First-principles data

Q: What does HSEsol give for the (100) surface of GdPt2Si2 (space group P4/nmm) (8.3 Å film)?
A: The net magnetic moment is 1.41 μB/atom.